Computed values

With r2SCAN, we obtain for ScZrPt2 (space group Fm-3m) a volumetric mass density of 11.98 g cm⁻³, a signed distance to the hull of all other phases (positive above) of 123 meV atom⁻¹, a crystal binding energy relative to isolated atoms of 6.41 eV per atom and a N(E_F) of 0.83 per eV per atom.